DFT results

r²SCAN gives Ta3Ti3N4 (space group P4mm) (on the lattice of Ta3W3N4) a resistivity at 300 K of 44.3 μΩ cm.
r²SCAN gives AlAuCa (space group P4/nmm) a resistivity at 300 K of 14.7 μΩ cm.
GGA-PBEsol gives Mg2La3Ga (space group Cmmm) a resistivity at 300 K of 125.7 μΩ cm.
r²SCAN predicts that Al2Cu2Nb2NiRh (space group P-4m2) has a resistivity at 300 K of 67.7 μΩ cm.
r²SCAN predicts that CN2Ta3 (space group Ima2) has a resistivity at 300 K of 32.8 μΩ cm.
GGA-PBEsol predicts that Ru2CuNi (space group Pmm2) has a resistivity at 300 K of 11.9 μΩ cm.
GGA-PBEsol predicts that TaNbMo2 (space group F-43m) has a resistivity at 300 K of 5.2 μΩ cm.
GGA-PBEsol gives Ag2AuPt (space group P-6m2) a resistivity at 300 K of 3.3 μΩ cm.
r²SCAN gives TaTi2W2Mo (space group Amm2) a resistivity at 300 K of 23.7 μΩ cm.
GGA-PBEsol gives B2 AlY a resistivity at 300 K of 20.8 μΩ cm.
GGA-PBEsol gives CaPd2Zr2 (space group I4/mmm) a resistivity at 300 K of 25.6 μΩ cm.
GGA-PBEsol predicts that Cu6InSn (space group P-6m2) (on the lattice of Ni6InSn) has a resistivity at 300 K of 4.5 μΩ cm.
r²SCAN predicts that CSc3 (space group P6_3/mcm) has a resistivity at 300 K of 62.0 μΩ cm.
r²SCAN gives PtTi2V (space group P4/mmm) a resistivity at 300 K of 21.0 μΩ cm.
r²SCAN gives Ti2C (space group Pbcn) a resistivity at 300 K of 85.3 μΩ cm.
r²SCAN predicts that Cu2PdZn4 (space group I4/mmm) has a resistivity at 300 K of 12.0 μΩ cm.